Formula & Symmetry & Functional & Result \\
\hline
hexagonal Eu1 Ge1 H2 Ni1 & P6$_3$/mmc, #194 & r2SCAN & distance between the nearest nickel and hydrogen atoms 1.55 angstrom; distance between the nearest nickel and germanium atoms 2.38 angstrom; distance between the nearest europium and hydrogen atoms 2.46 angstrom \\
Ca2Rh3As4 & Fmmm & r2SCAN & distance between the nearest rhodium and arsenic atoms 2.44 angstrom; distance between the nearest calcium and arsenic atoms 3.11 angstrom \\
trigonal Mg1 O6 Pa1 Pu1 & P$\bar{3}$1c, #163 & r2SCAN & distance between the nearest magnesium and oxygen atoms 2.11 angstrom; distance between the nearest plutonium and oxygen atoms 2.13 angstrom; distance between the nearest protactinium and oxygen atoms 2.20 angstrom \\
monoclinic Ag2 As2 K3 Na1 & Pm, #6 & r2SCAN+rVV10 & distance between the nearest silver and arsenic atoms 2.53 angstrom; distance between the nearest sodium and arsenic atoms 3.13 angstrom; distance between the nearest potassium and arsenic atoms 3.26 angstrom; K–K nearest-neighbor distance 3.33 angstrom; distance between the nearest potassium and sodium atoms 3.34 angstrom \\
cubic Al12 Ru1 Y4 & Im$\bar{3}$m, #229 & r2SCAN & distance between the nearest ruthenium and aluminum atoms 2.45 angstrom; Al–Al nearest-neighbor distance 2.85 angstrom; distance between the nearest yttrium and aluminum atoms 3.05 angstrom \\
orthorhombic Ni2 Si3 Zr3 & Cmcm, #63 & r2SCAN & distance between the nearest nickel and silicon atoms 2.28 angstrom; distance between the nearest zirconium and silicon atoms 2.73 angstrom \\
monoclinic Co1 Cu2 Sc8 & C2/m, #12 & r2SCAN & distance between the nearest scandium and copper atoms 2.56 angstrom; distance between the nearest scandium and cobalt atoms 2.67 angstrom \\
tetragonal Sn1 Ta2 & I4/mmm, #139 & r2SCAN & Ta–Ta nearest-neighbor distance 2.87 angstrom; distance between the nearest tantalum and tin atoms 2.96 angstrom \\